{"compound": "V2N", "space_group": "P-31m", "system": "Zn(V), rich limits set by the pure elements or spontaneous vacancies, ignoring other compounds", "method": "RPBE on r²SCAN geometries", "remark": "not checked against measurements", "defect formation energy of dissolved Zn, V-rich chemical potentials, bulk Zn reference [eV]": 2.58, "defect formation energy of dissolved Zn, N-rich chemical potentials, bulk Zn reference [eV]": 1.31}
{"compound": "amorphous GeS2", "system": "one Ne atom, at one cell's lowest site, centred 3.22 Å from the nearest atom of the undisturbed glass, closest contact Ne to S 3.23 Å", "method": "rev-vdW-DF2 on r²SCAN+rVV10 geometries", "remark": "not checked against measurements; a learned potential made the glass; a lower site may be missing", "incorporation energy relative to the isolated gas species (negative if bound) [eV]": -0.09}
{"compound": "RhAl", "space_group": "Pm-3m", "system": "Ru(Rh)", "method": "optB86b-vdW on r²SCAN geometries", "remark": "not checked against measurements", "defect formation energy of dissolved Ru, chemical potentials fixed by bulk Ru and bulk Rh [eV]": 0.34}
{"compound": "TiAl", "space_group": "P4/mmm", "system": "He bound to the Al vacancy, He next to 5 Ti and 7 Al, one Ti atom moved from its own site to a site of Al, including the vacancy's formation, He taken from He gas, removed Al referred to the pure element", "method": "r²SCAN+rVV10 on rescaled r²SCAN geometries", "remark": "not checked against measurements; run without spin, though r2SCAN would give the crystal moments", "E_sol (no ZPE) [eV]": 4.49, "solution energy including r2SCAN zero-point energy [eV]": 4.55}
{"compound": "HfB2", "space_group": "P6/mmm", "system": "interstitial Ni", "method": "PBEsol on r²SCAN geometries", "remark": "not checked against measurements; may not be converged with the cell's size; it pushes an atom of B off its site", "heat of solution of Ni from bulk nickel [eV]": 6.26}
{"compound": "a-MgAl2O4", "system": "one Ne atom, at one cell's lowest site, centred 2.46 Å from the nearest atom of the undisturbed glass, closest contact Ne to O 2.58 Å", "method": "rev-vdW-DF2 on r²SCAN+rVV10 geometries", "remark": "not checked against measurements; a learned potential made the glass", "incorporation energy relative to the isolated gas species (negative if bound) [eV]": 0.45}
{"compound": "TiSi2", "space_group": "Fddd", "system": "Re(Ti)", "method": "PBEsol on r²SCAN geometries", "remark": "not checked against measurements", "defect formation energy of dissolved Re, chemical potentials fixed by bulk Re and bulk Ti [eV]": 0.46}
{"compound": "IrO2", "space_group": "P42/mnm", "system": "Pt(Ir)", "method": "RPBE on r²SCAN geometries", "remark": "not checked against measurements", "defect formation energy of dissolved Pt, chemical potentials fixed by bulk Pt and bulk Ir [eV]": 1.07}
{"compound": "an extra Ge atom in amorphous SiBCN with 8% H", "system": "charge +4, Fermi level at mid-gap, mean over cells' lowest sites", "method": "r2SCAN", "remark": "not checked against measurements; the glass is a bond-switching model; the guest binds to a flaw of the glass in some cells; charge or spin leaves the guest in some cells; the glass settled further in some cells", "insertion energy relative to bulk Ge [eV]": 5.22, "E_sol (ref. free Ge atom) [eV]": 1.34}
{"compound": "Ag_i in a-SiN:H ([H] = 20 at.%)", "system": "charge -1, Fermi level at mid-gap, mean over cells' lowest sites", "method": "HSE06 on r²SCAN geometries", "remark": "not checked against measurements; the glass is a bond-switching model", "E_sol (ref. free Ag atom) [eV]": -0.20}
{"compound": "interstitial Mo in amorphous TeO2", "system": "charge +6, Fermi level at mid-gap, mean over cells' lowest sites", "method": "DD-PBE0 on r²SCAN geometries", "remark": "not checked against measurements; a learned potential made the glass", "E_sol (ref. free Mo atom) [eV]": -5.94}
{"compound": "ZrC", "space_group": "Fm-3m", "system": "Mg(Zr)", "method": "PBEsol on r²SCAN geometries", "remark": "not checked against measurements", "defect formation energy of dissolved Mg, chemical potentials fixed by bulk Mg and bulk Zr [eV]": 4.69}